thermal ALD of Ru on Ru(10-15) from Ru(cymene)(chd), then CH3OH, doses: 10 Pa for 2 s then 100 Pa for 10 s, with 5 s purges, chd: 1,3-cyclohexadiene, cymene: p-cymene / a mean-field microkinetic model on optB88-vdW//rev-vdW-DF2 (worse than guessing on published processes) (remark: this model missed its lab check; every site acts as a step edge in the model; the precursor already loosens a ligand as it lands; the model has no sink for the precursor's carbon, so any that stays limits growth; no growth of Ru, with solid C favoured; that may be false, as this functional puts deposition too far uphill) / net Ru loading per cycle at T = 400 °C 0.00 atoms/nm²